Computed values

rock-salt magnesia, Fe interstitial defect (Fe_i), charge state +3, 5 unpaired electrons by r2SCAN => distance from Fe to O (the 4 nearest O) 1.82 Å, stretching force constant between Fe and O (the 4 nearest O) 18.0 eV/Å², distance from Fe to Mg (the 4 nearest Mg) 2.33 Å, stretching force constant between Fe and Mg (the 4 nearest Mg) 8.7 eV/Å²